Calculated properties

Formula, Symmetry, System, Functional, Remark, Result
BAs, F-43m, "under uniaxial compression along [111], all other stress components relaxed", RPBE, -, compressive true stress σ_true at 0.8% compressive strain 2.50 GPa; compressive true stress σ_true at 2% compressive strain 6.42 GPa; compressive true stress σ_true at 4% compressive strain 13.4 GPa; compressive true stress σ_true at 6% compressive strain 20.8 GPa; compressive true stress σ_true at 8% compressive strain 28.7 GPa; compressive true stress σ_true at 10% compressive strain 36.9 GPa
"Cl adsorbed on clean diamond C(100)-2×1 with unbuckled dimers, 2.0 atoms/nm²", -, "removal of one surface atom as CCl2(g), in-plane supercell area: 1.01 nm2", rev-vdW-DF2//r2SCAN+rVV10, not checked against measurements; an upper bound; its electronic state is in doubt; r2SCAN+rVV10's magnetism here may be an artefact, "E_rem, lowest value among the sites found, any ligands sourced from the surface 9.27 eV"
clean TiN(100) surface, -, "F atom (bonded to Ta, and to Ti of the surface; one of 4 alike) of intact adsorbed TaF5, adsorbate coverage of 0.86 per nm²", RPBE ΔSCF on r2SCAN+rVV10 geometries, "its lab check passed, but had no case like this", "F 1s binding energy (referenced to the Fermi level, calibrated to one measured line) 685.75 eV"
zincblende GaSb, F-43m, substitutional vanadium on the Ga site, DD-RSH-CAM, "an unsure finite-size correction; spin-orbit coupling matters here, and is left out; less sure for a partly filled d or f shell; this method missed its lab check", (−1/0) thermodynamic transition level above the valence band edge 0.47 eV; (−1/0) thermodynamic transition level below the conduction band edge 0.55 eV
"elementary step RhCl2* → RhCl* + Cl* on RhAl(110) (Al/Rh termination, CH precoverage 7.9 nm⁻²)", -, periodic surface cell of 1.01 square nanometres, rev-vdW-DF2, "this method missed its lab check on clean surfaces' barriers; the barrier may be too high, as the path starts above the reactants' lowest state; the saddle has no imaginary mode on a rigid slab; the surface itself rearranges; the layer rearranges into a higher form than its reference, and a lower one may exist; the search may have missed a lower arrangement of the layer; the barrier may be too low, as DFT didn't follow the whole path", "TS energy shift, covered minus clean surface, gas-referenced -0.12 eV"
"initially adsorbate-free p(2×2) buckled-dimer Si0.5Ge0.5(100), bearing 3.3 adsorbed Cl atoms per nm²", -, "reaction 1/2 Cl2(g) → Cl(surface), in-plane supercell area: 1.23 nm2", HSE06//r2SCAN+rVV10, r2SCAN+rVV10 missed its lab check on metals; one random arrangement of the alloy, average reaction energy from zero to this coverage -2.44 eV; mean energy of reaction for raising the coverage from 1.6 per nm² to this value -2.50 eV
wurtzite AlN, -, "Ge–Li complex (Ge_{Al}–Li_{Al}), charge +1, spin 1, about C1 symmetry, nucleus: N with 3 Al at 1.89 to 1.92 Å and 1 Li at 2.17 Å, with the most spin", DD-PBE0 on HSE06 geometries, the ground state is unsure, isotropic part of the nitrogen-14 hyperfine tensor 9.53 MHz; ¹⁴N anisotropic hyperfine constant b (A∥ = a + 2b) 17.8 MHz; e²Qq/h (¹⁴N) 5.76 MHz; Voronoi spin population of the atom 0.764 electrons
otherwise H-covered Si(110), -, "band of the rock of CH3 bonded to Ge (2 modes per cell) at the reacting site before the step CH3* + H* → CH4(g) (at two bonded surface atoms (Ge-CH3 and Ge-H)), 1.3 nm² cell", r2SCAN+rVV10, -, intensity-weighted centroid of the harmonic frequencies 788 cm^-1; harmonic vibrational frequency upon H-to-D isotopic substitution 597 cm^-1
"cleavage of SiH2(NH2)-SiH3 at its Si-Si bond by HF in water, as a cluster model for silicon-rich nitride", -, "explicit solvation by 3 further H2O, 1 mol dm⁻³ etchant, by an associative mechanism", r2SCAN-D4/SMD//B3LYP-D4, "this method missed its lab check; in ωB97M-V/SMD it lies below a neighboring minimum, so is no barrier from that side", free energy of TS4 (2 hydrogen transfers) relative to the isolated reactants at 25 °C 13.3 kJ/mol
CH3CH2I* → CH2CH2I* + H* on acac-precovered Mo(110) (2.3 acac/nm²), -, "1.75 nm² cell, acac: acetylacetonate", rev-vdW-DF2, "this method missed its lab check on clean surfaces' barriers; the layer has a lower arrangement that the search missed; the path may rise further; any barrier to entering the layer is left out; only an estimate, as no saddle converged; a reactant or product has no intact minimum; further bonds break past the saddle", ETS relative to the gas-phase reactant -0.68 eV
bulk InAs (F-43m) in which 1.56% of the indium sites are occupied by mercury (impurity density 2.8×10²⁰ cm⁻³), -, "neutral dopant superlattice, r2SCAN+rVV10 cell parameters of the undoped host", r2SCAN meta-GGA, not checked against measurements, mean linear strain ε_lin if the fixed-cell constraint were released -0.009 %; relative change in lattice parameter per unit dopant concentration -0.33 Å3; calculated ΔEg from dopant-induced strain only 0.001 eV
ordered Hf0.5Zr0.5O2, Pc, "substitutional Y on the Zr site, polar orthorhombic phase, Hf and Zr in alternate (001) planes, charge 0, spin 1/2, about C1 symmetry, nucleus: Hf with 7 O at 2.05 to 2.21 Å, 2.16 Å from the atom with the most spin", DD-PBE0 on HSE06 geometries, "a lower, rearranged state exists; the isotropic part lacks core polarization", Hf-177 isotropic HFCC -19.8 MHz; dipolar ¹⁷⁷Hf hyperfine coupling constant T (A∥ = a_iso + 2T) 0.66 MHz
amorphous In-Zn oxide (In:Zn = 2:1), -, "O atom (bonded to 2 In and 2 Zn; 3.05 Å from the defect) at interstitial H (charge -1; as H on metal; nearest metals In at 1.9 Å, In at 1.9 Å, In at 2.5 Å, In at 3.1 Å and In at 3.4 Å)", r2SCAN meta-GGA, "not checked against measurements; a learned potential made the glass; the structure isn't a minimum in HSE06; usually not the lowest form at this charge; includes a lasting rearrangement of the glass; without the cell's charged background, about 0.2 eV higher per unit of positive charge; with the core hole its sign may differ", "initial-state ΔBE(O 1s) vs. the O mean in the defect-free film 0.47 eV; ΔEB(O 1s, initial state) with respect to the same site in the defect-free cell -0.16 eV"
atomic C on the Si/Ti-terminated C54-TiSi2(131) surface, -, "lattice labelled with a < b < c, θ = 1.4 C atoms nm⁻², preferred site", rev-vdW-DF2, -, "lowest of the three vibrational frequencies of C (host atoms fixed) 275 cm^-1; C vibrational frequency (second highest of three modes, frozen lattice) 342 cm^-1; frozen-host frequency of the hardest of the three vibrational modes of the carbon atom 869 cm^-1"
gaseous Nb(OEt)2, -, name: diethoxoniobium, binary-encounter-Bethe (BEB) theory on G0W0 levels//ωB97X-D3(BJ), not checked against measurements, total electron-impact ionization cross section Q_ion(8 eV) 0.458 Å²; total electron-impact ionization cross section Q_ion(10 eV) 1.34 Å²; total electron-impact ionization cross section Q_ion(12 eV) 2.55 Å²; total electron-impact ionization cross section Q_ion(15 eV) 4.89 Å²; total electron-impact ionization cross section Q_ion(20 eV) 9.48 Å²; total electron-impact ionization cross section Q_ion(30 eV) 15.8 Å²
"orthorhombic antipolar HfO2 (space group No. 61, Pbca) containing silicon on 3.12% and cerium on 3.12% of its cation sites", -, "fully relaxed Hf30SiCeO64 supercell, one special quasi-random structure", HSE06 on r2SCAN+rVV10 geometries, not checked against measurements, total energy difference with respect to the polar Pca2_1 polymorph 3.5 meV per formula unit
a free-standing (001) film of 6 cation layers cut from α-PbO2-type (Pbcn) GeO2, -, "indexed on a 4.3 × 5.3 × 4.8 Å cell, 2×1 cell, with 2 H2O taken up on each face per 46 Å² cell", LDA on r2SCAN+rVV10 geometries, not checked against measurements; sensitive to the arrangement of H, vacuum-level difference ΔE_vac between the two sides (absolute value) 0.00 eV
amorphous InGaZnO4 surface carrying 6.9 × 10¹⁴ OH/cm², -, "band of the O-H stretch of hydrogen-bonded OH bonded to Ga and In (one mode per cell) at the reacting site before the step O-H* + O-SiH2(NHtBu)* → (O)2SiH2* + tBuNH2 (earlier: SiH2(NHtBu)2 binds at O-H and loses NHtBu as tBuNH2), slab model with a cell area of 1.2 nm²", r2SCAN+rVV10, "not checked against measurements; one small patch, and a learned potential made the glass", IIR per cell (E ⊥ surface) 180 km/mol
bixbyite In2O3, Ia-3, "Co on In's site, charge -1, spin 3/2, on the In site with 6 O at a mean 2.19 Å, about C2 symmetry, nucleus: O with 3 In at 2.11 to 2.19 Å and 1 Co at 2.21 Å, 2.21 Å from the atom with the most spin, mean of 2 alike", r2SCAN on HSE06 geometries, -, ¹⁷O quadrupolar coupling constant CQ -1.40 MHz; Voronoi spin population of the atom 0.043 electrons
t-HfO2, -, substitutional vanadium on the Hf site, r2SCAN with HSE06 band edges, not converged with the cell's size; less sure for a partly filled d or f shell; the host's gap may be too narrow; this method missed its lab check, (−3/−2) thermodynamic transition level above the valence band edge 5.53 eV; (−3/−2) thermodynamic transition level below the conduction band edge 0.83 eV
gas-phase dissociative ionization e⁻ + WCl5(NHtBu) → WCl5 + NHtBu⁺ (rearranged) + 2 e⁻, -, -, PBE0-D3(BJ)//ωB97X-D3(BJ), not checked against measurements, minimum energy thermochemically required for the reaction at 0 K 7.11 eV
OsAl, Pm-3m, "K migration by the vacancy mechanism, on Al's site, paired with a vacancy of Al", r2SCAN meta-GGA, in the lowest pair an atom of Os has filled the Al vacancy and left its own site empty, QTAIM charge of K in the ground-state configuration 0.51 e; magnetic moment of K in the lowest-energy state 0 Bohr magnetons; relaxation volume in the lowest-energy state 8.2 Å3; shortest K-Al distance in the lowest-energy state 2.70 Å; shortest K-Os distance in the lowest-energy state 2.71 Å
amorphous indium zinc oxide with an atomic In:Zn ratio of 1:1, -, O atom (of those within 4 Å) whose 1s level changes most at an O vacancy (charge 0), r2SCAN with half a core hole, such values missed their lab check; a learned potential made the glass; some sites may ionize in a larger cell; some sites aren't minima in HSE06; some sites include a lasting rearrangement of the glass, "O K-edge XAS onset energy averaged over 25 sites (at a cross section of 0.25 Mb, broadened by 1 eV, aligned to the experimental ZnO peak) 531.20 eV; O K-edge onset (σ = 0.25 Mb, 1 eV broadening, calibrated to expt. ZnO peak, min. of 25 sites) 530.58 eV; highest O K-edge XAS onset energy among 25 sites (at a cross section of 0.25 Mb, broadened by 1 eV, aligned to the experimental ZnO peak) 532.02 eV; 1σ dispersion in the onset position of the oxygen K absorption edge over 25 sites 0.39 eV; onset energy of oxygen K-shell absorption (0.25 Mb crossing, 1 eV spectral broadening, calibrated with the measured ZnO peak, average of the 10 atoms with bonds to 2 In and 2 Zn) 531.10 eV; onset energy of oxygen K-shell absorption (0.25 Mb crossing, 1 eV spectral broadening, calibrated with the measured ZnO peak, average of the 3 atoms with bonds to 3 In and 1 Zn) 531.41 eV"
the aqueous cleavage of the Si-N bond of SiF3-NHBH2 (a cluster model of SiBN) by water (helped by H3PO4), -, "3 further explicit waters, etchant at 1 mol/L, associative path", ωB97M-V/C-PCM//B3LYP-D4, this method missed its lab check, G(TS4) − G(separated reactants) for Si-N cleavage at 25 °C 29.6 kJ/mol; Gibbs free energy of the product complex relative to the separated reactants at 25 °C -18.1 kJ/mol